Computed values

At the vdW-DF2 level, Ga<sub>2</sub>NiLi (Fm-3m) shows a formation energy per atom of -0.23 eV per atom.